DFT results

a-Zr54Ti24Ni22
functional: r²SCAN
remark: a learned potential made the glass
phonon heat capacity Cv(100 K) in the harmonic approximation: 0.233 J g⁻¹ K⁻¹
phonon heat capacity Cv(150 K) in the harmonic approximation: 0.282 J g⁻¹ K⁻¹
phonon heat capacity Cv(200 K) in the harmonic approximation: 0.305 J g⁻¹ K⁻¹
phonon heat capacity Cv(250 K) in the harmonic approximation: 0.316 J g⁻¹ K⁻¹
phonon heat capacity Cv(300 K) in the harmonic approximation: 0.322 J g⁻¹ K⁻¹
phonon heat capacity Cv(400 K) in the harmonic approximation: 0.329 J g⁻¹ K⁻¹

melt-quenched amorphous Ge31Sb31Se38
functional: r2SCAN+rVV10
remark: a learned potential made the glass
phonon heat capacity Cv(500 K) in the harmonic approximation: 0.272 J g⁻¹ K⁻¹
phonon heat capacity Cv(600 K) in the harmonic approximation: 0.273 J g⁻¹ K⁻¹

amorphous Sb50S50
functional: r2SCAN+rVV10
remark: a learned potential made the glass
phonon heat capacity Cv(100 K) in the harmonic approximation: 0.214 J g⁻¹ K⁻¹
phonon heat capacity Cv(150 K) in the harmonic approximation: 0.259 J g⁻¹ K⁻¹
phonon heat capacity Cv(200 K) in the harmonic approximation: 0.283 J g⁻¹ K⁻¹
phonon heat capacity Cv(250 K) in the harmonic approximation: 0.296 J g⁻¹ K⁻¹
phonon heat capacity Cv(300 K) in the harmonic approximation: 0.304 J g⁻¹ K⁻¹
phonon heat capacity Cv(400 K) in the harmonic approximation: 0.312 J g⁻¹ K⁻¹

melt-quenched amorphous 57.5HfO2–14.9Y2O3–27.6SiO2 (mol%)
functional: r2SCAN+rVV10
remark: a learned potential made the glass
phonon heat capacity Cv(100 K) in the harmonic approximation: 0.145 J g⁻¹ K⁻¹
phonon heat capacity Cv(150 K) in the harmonic approximation: 0.216 J g⁻¹ K⁻¹
phonon heat capacity Cv(200 K) in the harmonic approximation: 0.273 J g⁻¹ K⁻¹
phonon heat capacity Cv(250 K) in the harmonic approximation: 0.316 J g⁻¹ K⁻¹
phonon heat capacity Cv(300 K) in the harmonic approximation: 0.349 J g⁻¹ K⁻¹
phonon heat capacity Cv(400 K) in the harmonic approximation: 0.392 J g⁻¹ K⁻¹